Calculated properties

Formula & Space group & System & Functional & Remark & Result & measured \\
\hline
orthorhombic KLaHf$_2$O$_6$ & #38 & - & HSE06@PBE & - & calculated smallest direct gap 5.756 eV & - \\
tetragonal HfTiC$_2$ & #123 & - & PBEsol & - & lattice constant a 3.164 Å; lattice constant c 4.459 Å; density 9.315 g/cm³; mean distance to the nearest neighbour 2.229 Å & - \\
orthorhombic Pt$_2$GeSi & #51 & +1% biaxial strain in the (001) plane & PBEsol & - & volume 15.2 Å³ per atom & - \\
trigonal ScTaInC & #156 & P3m1 order with 33% unlike pairs & PBE & - & density of states within about 0.4 eV of the Fermi level 0.341 states/eV per atom & - \\
ZrGe3Si2N8 & C2 & -1.5% biaxial strain in the (001) plane & PBEsol & - & energy relative to the unstrained cell 5.849 meV/atom; mean in-plane stress, positive in tension -5.595 GPa & - \\
NiAs-type PtBi & P63/mmc & - & r²SCAN & - & calculated band gap 0.00 eV & band gap = 0 eV (B8_1, a metal, no gap) \\
cubic CoGa$_4$ & #229 & - & r²SCAN & - & density of states within about 0.4 eV of the Fermi level 0.718 states/eV per atom & - \\
trigonal TaTiC & #156 & - & r²SCAN & - & density of states within about 0.2 eV of the Fermi level 0.883 states/eV per atom; mean Fermi velocity 2.909 10⁵ m/s & - \\
Zr2CS2 & I4/mmm & - & PBE+D3(BJ) & - & volume 19.7 Å³ per atom & - \\
orthorhombic MgCo$_3$O$_4$ & #25 & at 10 GPa & r²SCAN+rVV10 & - & net moment 1.12 μB per atom & - \\
rhombohedral cadmium metastannate (CdSnO$_3$) & #155 & -1.5% biaxial strain in the (0001) plane & PBEsol & - & mean electron mass 0.16 electron masses & - \\
rutile hafnium dioxide & #136 & - & PBE & doubtful: it includes the strain energy of another functional's geometry & energy of formation -3.42 eV per atom & HfO2 (monoclinic, P21/c): formation enthalpy = -1113 kJ/mol (298 K) \\
FePtB2 & Amm2 & - & r²SCAN & doubtful: it includes the strain energy of another functional's geometry & energy of formation -0.04 eV per atom & - \\
monoclinic Ga$_5$PAs$_2$Sb$_2$ & #8 & - & MACE-MPA-0 (machine-learned potential) & - & lowest optical phonon at the zone centre (negative if imaginary) 50.07 cm⁻¹ & - \\
trigonal GaAlBN$_3$ & #156 & - & PET-MAD-S 1.6 (machine-learned potential) & without LO-TO splitting & top optical phonon 1188 cm⁻¹ & - \\
ZrSSe & - & sheet & r²SCAN & doubtful & ionization potential 6.20 eV & - \\
CaAlGaSe4 & I-4 & - & PBEsol & doubtful & hole mass (harmonic mean over directions) 1.028 m_e & - \\
tetragonal CoFePd$_3$Ni$_3$ & #115 & - & PBE & - & density of states within about 0.2 eV of the Fermi level 1.193 states/eV per atom; spin polarisation near the Fermi level -74.15 %; largest spin moment on one atom 3.017 μB & - \\
cubic HgSb$_3$ & #221 & - & LDA & doubtful & density of states within about 0.2 eV of the Fermi level 0.719 states/eV per atom; mean Fermi velocity 5.424 10⁵ m/s & - \\
monoclinic CsKGe$_2$Br$_6$ & #6 & -3% uniaxial strain along [100], other dimensions held & r²SCAN & doubtful & hole mass (harmonic mean over directions) 2.081 m_e & - \\
rhombohedral In$_2$PAs & #160 & - & PBE+D3(BJ) & - & volume 27.1 Å³ per atom & - \\
In4GaAl3N8 & Cm & - & PET-OMat-S (machine-learned potential) & - & shear modulus (Hill average) 77.57 GPa; Young's modulus (Hill average) 197.5 GPa; Poisson's ratio (Hill average) 0.273; Vickers hardness (empirical estimate) 11.71 GPa; longitudinal speed of sound in a polycrystal 6.651 km/s; transverse speed of sound in a polycrystal 3.717 km/s & - \\
hexagonal SnGe & #186 & - & GFN1-xTB (tight binding) & - & volume 28.3 Å³ per atom & - \\
tetragonal Ti$_2$TaWRu$_4$ & #123 & - & PBE & - & energy of formation -0.35 eV per atom & - \\
hexagonal InGaSSe & #187 & - & PET-MAD-S 1.6+D3(BJ) (machine-learned potential) & - & elastic constant C44 10.43 GPa; Poisson's ratio (Hill average) 0.262 & - \\
orthorhombic Ta$_2$Ru$_3$Co$_3$ & #47 & +4.5% shear strain between [010] and [100] & PET-OMat-S (machine-learned potential) & - & energy relative to the unstrained cell 13.31 meV/atom; shear stress 7.045 GPa & - \\
tetragonal GaAl$_7$ & #123 & - & r²SCAN & - & energy of formation 0.02 eV per atom & - \\
CoNiSi2 & Pmn21 & +2.25% shear strain between [001] and [010] & LDA & - & density of states within about 0.2 eV of the Fermi level 0.322 states/eV per atom; energy relative to the unstrained cell 2.931 meV/atom; shear stress 3.670 GPa & - \\
trigonal WTeCrO$_9$ & #156 & - & PBEsol & doubtful: it includes the strain energy of another functional's geometry & energy of formation -1.22 eV per atom & - \\
GeBiSbSe4 & I-4m2 & - & PBE & - & volume 27.4 Å³ per atom & - \\
Ga3Al4P7 & R3m & R3m order with 29% unlike pairs & GFN1-xTB (tight binding) & - & energy relative to the R3m order with 43% unlike pairs 9.900 meV/atom & - \\
η-Hf$_3$N$_2$ & #166 & -2% uniaxial strain along [0001] & RPBE & - & density of states within about 0.2 eV of the Fermi level 0.281 states/eV per atom; energy relative to the unstrained cell 5.581 meV/atom; uniaxial stress, positive in tension -6.476 GPa & - \\